Computed values

formula	symmetry	case	measured	method	remark	result
Zr4AuIn3	P4/mmm, tetragonal	-	-	PBEsol	-	formation energy -0.44 eV per atom
LuTaP2	P6_3/mmc, hexagonal	-	-	r²SCAN+rVV10	-	volume 17.8 A^3/atom
zinc-blende CdSe	F-43m	+1.5% biaxial strain in the (111) plane	-	LDA	-	strain energy E_s 3.308 meV per atom; average in-plane stress (σ_xx + σ_yy)/2 (tensile > 0) 1.390 GPa
SnGeSi2O8	Immm	-	-	PBEsol	without LO-TO splitting	highest-frequency Γ mode without LO–TO splitting 877 cm^-1
LiSe	Cmce	-	-	PBEsol	-	volume 18.2 A^3/atom
AlInGaBAs4	Pm, monoclinic	-	-	PET-OMAD-S (machine-learned potential)	-	K_0 71 GPa
Mg5Hg3S8	P3m1, trigonal	-	-	r2SCAN	-	computed direct gap E_g,dir 1.070 eV
AlIn3S2Se4	P1	-	-	r2SCAN	-	volumetric mass density 4.444 g/cm^3; ⟨d_NN⟩ 2.393 Å; lattice constant a 6.966 Å; lattice constant b 6.995 Å; length of lattice vector c 7.724 Å; mean interatomic distance between aluminum and its 4 nearest neighbouring atoms 2.379 Å
ZrIrCoAl	F-43m, cubic	-	-	r2SCAN	-	softest optical mode frequency at q = 0 (negative if unstable) 166.1 cm^-1
MnCo	Pmma, orthorhombic	at 8 GPa	-	HSE06	-	electronic DOS in a window of about ±0.2 eV centered on the Fermi energy 0.418 states/eV per atom; average band velocity magnitude at E_F 5.854 10⁵ m/s
Hf2TiRu3Fe3Sn3	Imm2, orthorhombic	-	-	r2SCAN	-	formation energy -0.33 eV per atom
YZn2SbO6	R3, rhombohedral	-	-	HSE06	-	computed E_gap 4.25 eV
HfTiOS	P-3m1, trigonal	-	-	PBEsol	without LO-TO splitting	highest-frequency Γ mode without LO–TO splitting 467 cm^-1
Al4Sn	I4/m	-	-	r2SCAN	-	formation energy 0.19 eV per atom
In4GaP2Sb3	R3m, rhombohedral	+0.8% biaxial strain in the (0001) plane	-	r2SCAN	-	lattice constant a 4.426 Å; length of lattice vector c 53.72 Å; volumetric mass density 5.226 g/cm^3; ⟨d_NN⟩ 2.645 Å; smallest first-neighbour distance of phosphorus 2.557 Å; longest center-to-vertex distance in the P coordination polyhedron 2.661 Å
BaSr2Ca2O5	C2/m, monoclinic	-	-	r2SCAN	without LO-TO splitting	highest-frequency Γ mode without LO–TO splitting 450 cm^-1
La2GeSi	Pmc21	-	-	vdW-DF3-opt2	-	electronic DOS in a window of about ±0.2 eV centered on the Fermi energy 0.850 states/eV per atom
Ba4Zn5Bi	C2/m	-	-	optB88-vdW	-	electronic DOS in a window of about ±0.4 eV centered on the Fermi energy 0.789 states/eV per atom
BaPtSnSi2	I4mm, tetragonal	-	-	mBEEF	-	electronic DOS in a window of about ±0.4 eV centered on the Fermi energy 0.321 states/eV per atom; ΔE_mix vs. I4mm BaPtSn3 and I4mm BaPtSi3 55.39 meV per atom
Ca2RhGaN	P4/mmm, tetragonal	-	-	r²SCAN+SOC	-	formation energy -0.62 eV per atom
MgZrP2	R-3m, rhombohedral	-	-	HSE06	-	computed E_gap 0.00 eV
Pt5SnP	P4/mmm	-	-	LDA	without LO-TO splitting	highest-frequency Γ mode without LO–TO splitting 364 cm^-1
GeBiSe3	R-3	-	-	HSE06+D3(BJ)	-	computed E_gap 0.72 eV
pilsenite (Bi4Te3)	-	at 1.5 GPa	-	OFR2	-	computed E_gap 0.00 eV
ZnInGaTe2Se2	C2, monoclinic	-	-	PBEsol	-	volume 28.2 A^3/atom
CoNiCuSn	Pmmm, orthorhombic	-	-	r2SCAN	-	computed E_gap 0.00 eV
Zn2SiO4	I-42m, tetragonal	-	-	mBEEF	-	hole effective mass (harmonic mean over directions) 1.917 mₑ
rhombohedral LaFeO3	R-3c	at 5 GPa	LaFeO3 (Pnma) at ambient pressure: ordered moment = 4.6 μB (for Fe)	mBEEF	-	electronic DOS in a window of about ±0.2 eV centered on the Fermi energy 0.266 states/eV per atom; electron spin polarization in an energy window around E_F -21.67 %; maximum site-projected spin moment 4.017 μB
K2SrMg2S4	C2/m, monoclinic	-	-	r2SCAN	-	softest optical mode frequency at q = 0 (negative if unstable) 53.95 cm^-1
RhPt2Al2	C2/m	-	-	PBEsol+DMFT	-	maximum dynamically screened moment of a d shell in the paramagnetic state 0.042 μB; largest instantaneous d-shell magnetic moment 1.090 μB; QP mass enhancement 1.039
Ge2Sn4Se5Te	P3m1, trigonal	-1% biaxial strain in the (11-20) plane	-	r2SCAN	-	softest optical mode frequency at q = 0 (negative if unstable) 24.30 cm^-1
SrCaAuSb	F-43m	-	-	LDA	-	hole effective mass (harmonic mean over directions) 0.084 mₑ